Crystal	Symmetry	System	Method	Remark	Result
AlN(10$\bar{1}$0) surface with each top-layer Al capped by one NH$_2$ and each top-layer N by one H	-	band of the N-H stretch of weakly hydrogen-bonded NH bonded to three Al (one mode per cell) at the reacting site before the step N-H* + MoO2Cl2 → N-MoO2Cl* + HCl, 0.9 nm² surface cell	rev-vdW-DF2	not checked against measurements	I$_{IR}$ per cell (E ⊥ surface) 18 km/mol
amorphous HfO2 between TiN(001) electrodes with 5.2 more O per nm²	-	O atom (bonded to 3 Hf at 2.03 to 2.16 Å; 2.2 Å from the defect's centre; 4.1 Å into the amorphous HfO2 from the electrode's outer plane) at an O vacancy (4.2 Å into the amorphous HfO2 from the electrode's outer plane) in a stack	r2SCAN ΔSCF	atoms' shifts narrowly missed their lab check; one small model of the interface; the stack has a lower, rebuilt form; includes a wider rearrangement of the stack	O 1s BE shift vs. the same atom without the defect 0.95 eV
diamond cubic silicon	Fd$\bar{3}$m, No. 227	tin-vacancy complex, net spin moment: 1 μB for charge -1, 0 μB for charge -2	DD-r2SCAN	it has rearranged away from the named sites	E(1−/2−) - E$_{VBM}$ 0.95 eV; E$_{CBM}$ - E(1−/2−) 0.20 eV
third intermediate in the aqueous cleavage of the Si-Ge bond of SiH3-GeH3 (a cluster model of SiGe) by F⁻	-	3 further explicit waters, etchant at 1 mol/L, associative path; at this point: with the bond broken and a new group on the center	B3LYP-D4/C-PCM	-	d(Si–Ge) for the bond to the leaving group 4.929 Å
a-InGaZnO (In:Ga:Zn = 5:1:6)	-	Zn atom (bonded to 5 O; 2.54 Å from the defect) at interstitial H (charge -1; as H on metal; nearest metals In at 1.8 Å, Zn at 2.2 Å, Zn at 2.5 Å, Zn at 3.2 Å and In at 3.3 Å)	LAK on r2SCAN geometries	such values missed their lab check; a learned potential made the glass; usually not the lowest form at this charge	QCC C_Q for Zn-67 15.5 MHz
a 3-layer stack of MoSi2N4 in AbBcBbA BcCaCcB AbBcBbA stacking	-	sites lettered from the bottom, anions in capitals	DFT-LDA	not checked against measurements	average electrostatic potential at the atoms of layer 2 relative to those of layer 1 (layers numbered from the bottom) 133.4 mV; average electrostatic potential at the atoms of layer 3 relative to those of layer 2 (layers numbered from the bottom) -133.4 mV
vacancy of In beside a vacancy of Se in free-standing monolayer InSe	-	-	hybrid DFT (HSE06)	the defect holds the carrier little better than the perfect sheet does; such values missed their lab check	E(2+/1+) - E$_{VBM}$ -0.61 eV; E$_{CBM}$ - E(2+/1+) 2.88 eV; defect level ε(+2/+1) with respect to the vacuum level -7.05 eV
second transition state in the aqueous cleavage of the Si-Si bond of Si(OH)3-SiH3 (a cluster model of silicon) by HF2⁻	-	4 further explicit waters, etchant at 1 mol/L, associative path; at this point: Si-Si breaks and 3 H transfers	B3LYP-D4/C-PCM	-	r(Si–Si_leaving) 3.452 Å; magnitude of the unstable-mode frequency 56 cm^-1